DFT results

Formula; Symmetry; System; Theory; Remark; Result
electron-impact cracking of TiCl(OH) gas to TiCl⁺ + OH + 2e⁻; -; -; ωB97M-V//ωB97X-D3(BJ); not checked against measurements; Eth (thermochemical, 0 K) 12.15 eV
clean W(110) surface; -; "reaction Hf(NMe2)4 → C8H23HfN4* + H* (by C-H scission; Hf(NMe2)4 = tetrakis(dimethylamido)hafnium) at a full inhibitor layer of pyridine (bound by pyridine → C5H4N* + ½ H2; 4.7 per nm²), less one molecule per cell,, surface cell area 1.48 nm², p = 10 Pa"; transition-state theory on rev-vdW-DF2//r2SCAN+rVV10; "not checked against measurements; assumes that the H is carried off; the inhibitors move aside, over an unknown barrier; with estimated vibrations"; "lg(r_net / s⁻¹) per site, competing pathways excluded, T = 150 °C -12.3; lg(r_net / s⁻¹) per site, competing pathways excluded, T = 250 °C -11.3; lg(r_net / s⁻¹) per site, competing pathways excluded, T = 350 °C -10.5"
amorphous InGaZnO4; -; "Ga atom (bonded to 4 O; 3.74 Å from the defect) at interstitial H (charge -1; as H on metal; nearest metals Zn at 1.7 Å, Zn at 1.7 Å, In at 2.6 Å, Ga at 3.3 Å and Zn at 3.3 Å)"; HSE06 on r2SCAN geometries; "such values missed their lab check; a learned potential made the glass; usually not the lowest form at this charge"; ⁷¹Ga NMR quadrupolar coupling parameter C_Q 8.8 MHz
hafnium triiodide; P6_3/mcm; cell and coordinates from the r²SCAN meta-GGA; r2SCAN + spin-orbit coupling + Boltzmann transport with a constant mean free path; "not checked against measurements; without dispersion, so weakly bound layers or chains may lie too far apart"; "[ρ(B) − ρ(0)]/ρ(0) (orbital, B ⊥ J, mean of three axes, Bλ = 100 T nm) 1.4 %; [ρ(B) − ρ(0)]/ρ(0) (orbital, B ⊥ J, mean of three axes, Bλ = 1000 T nm) 47 %; orbital Δρ∥/ρ0 averaged over three axes at Bℓ = 100 T·nm 0.19 %; orbital Δρ∥/ρ0 averaged over three axes at Bℓ = 1000 T·nm 3.6 %"
amorphous In-Ga-Zn oxide (In:Ga:Zn = 3:1:1); -; "Zn atom (neighbours O at 1.89, 1.93, 2.05 and 2.19 Å; nearest metal In at 3.12 Å; 2.07 Å from the defect) at an O vacancy (charge +2; the missing O was bonded to 2 In, 1 Ga and 1 Zn; nearest metals Zn at 2.1 Å, In at 2.4 Å, Ga at 2.5 Å, In at 2.7 Å and Zn at 3.3 Å)"; HSE06 ΔSCF on r2SCAN geometries; "not checked against measurements; a learned potential made the glass; includes a lasting rearrangement of the glass; without the cell's charged background, about 0.2 eV higher per unit of positive charge"; Zn 2p core-level binding energy shift relative to the Zn average in the defect-free film 0.43 eV
dissociation of adsorbed N2H4 into 2 adsorbed NH2 on Ru(0001) at a Cp precoverage of 1.3 nm⁻²; -; lateral cell area: 1.59 nm²; harmonic transition-state theory on optB88-vdW//rev-vdW-DF2; "the same calculation in rev-vdW-DF2 missed its lab check on clean surfaces' barriers; any barrier to entering the layer is left out"; log10 of the probability of reaction per impinging gas molecule at 300 °C, provided the layer does not block it 0.0
RhO on the (211) surface of rhodium; -; -; rev-vdW-DF2; this method missed its lab check; formation energy w.r.t. Rh(s) + H2O(g) + H2(g) 0.33 eV
AlOF (amorphous); -; ligand transfer F* + SiCl4 → Cl* + SiFCl3, which hands Cl to a top Al atom (originally bonded to 4 F and 2 O), A = 1.39 nm² per surface cell; r2SCAN+rVV10; "not checked against measurements; one site of one small amorphous model; the starting site has a lower form"; "reactant adsorption energy before reaction (negative means binding) -0.52 eV; ΔE_rxn (separated reactants → separated products) -0.21 eV; ΔE_rxn (separated reactants → adsorbed products, before desorption) -0.93 eV; ΔE_des of the gaseous product 0.73 eV"
Br adsorbed on clean Ag(100), coverage 6.0 nm⁻²; -; reaction HBr(g) → Br(surface) + 1/2 H2(g), A = 1.33 nm² per surface cell; rev-vdW-DF2//r2SCAN+rVV10; r2SCAN+rVV10 missed its lab check; average ΔE of reaction over the coverage range from zero to the present coverage -1.25 eV
Sc-doped β-Ga2O3 (C2/m, 1.67% of Ga sites substituted, 6.3×10²⁰ cm⁻³); -; periodic array of neutral dopants, site beside 6 O, at the undoped r2SCAN lattice; r²SCAN; not checked against measurements; "mean linear eigenstrain of the cell 0.133 %; lattice strain along a if the cell were freed 0.172 %; lattice strain along b if the cell were freed 0.143 %; lattice strain normal to a and b if the cell were freed 0.085 %; lattice strain Δa/a0 normalised by the number of dopant atoms per unit volume 2.10 Å3; theoretical Eg(strained) − Eg(unstrained) for the dopant-induced lattice strain alone -0.032 eV"
Si2Cl6* dissociation to SiCl2SiCl3* + Cl* on Si-terminated PtSi(011) (cell axes ordered b < a < c); -; -; harmonic transition-state theory on optB88-vdW//rev-vdW-DF2; the same calculation in rev-vdW-DF2 missed its lab check on barriers; "log10(k1/s⁻¹), forward step, T = 200 °C 7.5; log10(k1/s⁻¹), forward step, T = 300 °C 8.3; log10(k1/s⁻¹), forward step, T = 400 °C 8.9; log10 of the reverse rate coefficient in s⁻¹ per surface site at 300 °C, for unit coverages of the reacting species -4.8; log10 of the reactive uptake coefficient per gas-surface collision at T = 300 °C -3.1"
one Mn atom on free-standing graphene with a six-atom hole (one ring); -; -; HSE06+rVV10 on r2SCAN+rVV10 geometries; the same calculation in r2SCAN+rVV10 missed its lab check; "Eb at the lowest-energy site, relative to the free atom (positive = bound) 5.94 eV; energy at the most stable site relative to an adatom on the pristine sheet -5.91 eV"